DFT results

## Mo3Rh (Pm-3n)
HSE03+SOC results
calculated band gap: 0.00 eV

## BrIn (Fm-3m)
DFT (PBEsol) results
remark: doubtful
static dielectric constant: 27.7
experimental value: BrIn (Cmcm): static permittivity = 34.7

## TaPtS3Se (P3m1)
SCAN+rVV10 results
formation energy: -0.46 eV/atom

## Co2Ga3Mn (P4/mmm), -2.4% (110) biaxial strain
r2SCAN meta-GGA results
lowest optical phonon at the zone centre (negative if imaginary): 106.7 cm⁻¹